Simulation summary

| crystal | system | theory | remark | result |
|---|---|---|---|---|
| methylated a-SiO2 representing SiOCH, with surface densities of 2.8 nm⁻² for Si-CH3 and 1.4 nm⁻² for OH | reaction O-H* + EtI → O-C2H5* + HI (EtI = iodoethane), 1.45 nm² supercell | r2SCAN+rVV10 | one patch of a glass that a learned potential made; the slab may have a lower form | H–I separation at the saddle point for the bond that forms 2.28 angstrom; C–O separation at the saddle point for the bond that forms 2.32 angstrom; d_TS(O–H) of the bond cleaved in the reaction 1.00 angstrom; d_TS(C–I) of the bond cleaved in the reaction 3.28 angstrom; lower bound on the magnitude of the imaginary vibrational frequency at the transition state 316 cm-1; ZPE(TS) − ZPE(separated reactants) -0.07 eV |
| Si(100)-(2×1)-H with singly H-terminated dimer atoms | reaction Si-H* + HfI4 → Si-HfI3* + HI (ligand exchange on a hydrogen-ended surface), 1.18 nm² surface cell | r2SCAN+rVV10 | - | TS distance between the H and I atoms that become bonded 1.67 angstrom; TS distance between the Hf and Si atoms that become bonded 2.72 angstrom; TS bond length of the Si–H bond that is cleaved 2.51 angstrom; TS bond length of the Hf–I bond that is cleaved 3.19 angstrom; lower bound on the imaginary vibrational wavenumber of the transition state 415 cm-1 |